Calculated properties

AlInSSe5Zn3 [R3] was studied in PBEsol, where its static εr equals 10.4.
Bi3O4Se2Y [Amm2] was studied in PBEsol, where its static εr equals 71.2.
Within PBEsol, ordered InPSTe2.5Se0.5 [P1] (remark: doubtful) is found to have a static εr of 19.5.
Within PBEsol, ordered Ga2SeTe1.5S0.5 [P1] (remark: doubtful) is found to have a static εr of 13.1.
Mg2AgAlS4 [I-42m] was studied in r2SCAN+D3(BJ), where its static εr equals 6.8.
Within r2SCAN, MgGeP2 [I-42d] (+2.4% uniaxial strain along [001]) is found to have a static εr of 10.7.
Within r2SCAN, LaO2Rb [P63/mmc] (fixed KLaO2 cell) is found to have a static εr of 15.5.
Within r2SCAN+D3(BJ), BeK3P2Rb [R3m] is found to have a static εr of 7.6.
Within r2SCAN, sodium tetrachlorozincate (Na2ZnCl4) [Cmmm] is found to have a static εr of 7.0.
MgZn4Se5 [R3m] was studied in PBEsol, where its static εr equals 9.7.
Within PBEsol, Cs2F6GaNa [Fm-3m] is found to have a static εr of 7.4.
Mg3BN3 [P63/m] was studied in PBEsol, where its static εr equals 12.3.